1. In2LaN3 in #164: DFT (PBE) elastic stiffness coefficient c33 244.6 GPa, elastic stiffness coefficient c44 54.57 GPa
2. MgZn3O4 in Cc: r2SCAN meta-GGA minimum distance from O to its nearest neighbors 1.958 Å, longest center-to-vertex distance in the O coordination polyhedron 1.993 Å
3. MoW2Si6 in #21, ε_biax = -1% in the (010) plane: DFT (PBEsol) average volume per atom 13.1 A^3/atom
4. Pb2Sn2SSe3 in #6: GLLB-SC m_h* (harmonic average over directions) 0.401 m_e
5. AgSbSe2 in #123: DFT (PBE) (remark: doubtful) mean Fermi speed 3.933 10⁵ m/s
6. MgNi4Si in #187: SevenNet-l3i5 (machine-learned potential) bulk modulus 175 GPa
7. Zn6HfSrGe3 in #174: PET-OMat-S (machine-learned potential) softest optical mode frequency at q = 0 (negative if unstable) 69.02 cm⁻¹
8. Ru2GeSi in #4, at a pressure of 4.5 GPa: DFT (PBEsol) longest center-to-vertex distance in the Si coordination polyhedron 2.973 Å, dilatation ΔV/V -1.974 %
9. argutite (GeO2), +0.8% strain applied along the [100] axis: GW (G0W0 from PBEsol) theoretical band-gap energy 3.65 eV; vs measured: unstrained GeO2 (rutile, P42/mnm): band gap = 4.68 eV
10. SnMg2SiN4 in #82, -0.8% strain applied along the [001] axis: DFT-LDA average volume per atom 11.9 A^3/atom
11. Cd2CuMn in #123, ε_biax = -1.2% in the (001) plane: DFT-LDA total magnetic moment per atom 0.97 Bohr magnetons per atom
12. CdZn4S5 in R3m: PET-OMAD-S (machine-learned potential) (remark: without LO-TO splitting) top zone-centre optical mode 348 cm⁻¹
13. HfTi4Se10 in P-3m1, +2.4% biaxial strain in the (0001) plane: PBE+D3(BJ) average volume per atom 22.0 A^3/atom
14. TaTi3HfN5 in #160: DFT (PBE) density 9.252 g/cm^3, ⟨d_NN⟩ 2.161 Å, unit-cell parameter a 3.078 Å, c-axis lattice parameter 37.60 Å, ⟨d⟩ from the Ta site to its 6 NNs 2.191 Å
15. Al7InP5As3 in #8: PET-OMAD-S (machine-learned potential) formation enthalpy -0.47 eV atom⁻¹
16. BiAlPd4Y4 in #83: AM05 DOS near E_F (about ±0.2 eV) 0.572 states/eV per atom
17. bcc Fe: DFT-LDA DOS near E_F (about ±0.2 eV) 0.950 states/eV per atom, mean Fermi speed 4.266 10⁵ m/s, DOS spin polarization near E_F 40.45 %, G_VRH 115.5 GPa, isotropic Young's modulus in the Voigt–Reuss–Hill (VRH) scheme 298.7 GPa, elastic stiffness coefficient c11 348.4 GPa; vs measured: shear modulus = 80 GPa (average value for common material), Young's modulus = 211 GPa (bcc), C11 = 226 GPa (α, 298 K)
18. naquite (FeSi), at a pressure of 8 GPa: r2SCAN meta-GGA softest optical mode frequency at q = 0 (negative if unstable) 240.2 cm⁻¹
19. Sn4Au3InCu4 in #99, ε_biax = -0.8% in the (001) plane: DFT (PBE) relative change in the (001) interplanar spacing 0.720 %
20. GeSb2Se4 in I-4m2, at 3 GPa: DFT (PBEsol) average volume per atom 24.2 A^3/atom
21. NiPd2PtSi4 in #6, ε_biax = +0.75% in the (001) plane: DFT (PBE) longest center-to-vertex distance in the Ni coordination polyhedron 2.515 Å, relative change in the (001) interplanar spacing -0.812 %
22. ZnCdO2 in #156: DFT (PBEsol) formation enthalpy -1.21 eV atom⁻¹
23. ScLa3C in #221: DFT (PBEsol) average volume per atom 28.0 A^3/atom
24. wurtzite AlAs in P63mc: DFT-LDA G_VRH 41.56 GPa, isotropic Young's modulus in the Voigt–Reuss–Hill (VRH) scheme 105.1 GPa, elastic stiffness coefficient c11 135.6 GPa, elastic stiffness coefficient c12 50.35 GPa, elastic stiffness coefficient c13 35.86 GPa; vs measured: AlAs (F-43m): shear modulus = 42.4 GPa, Young's modulus = 116 GPa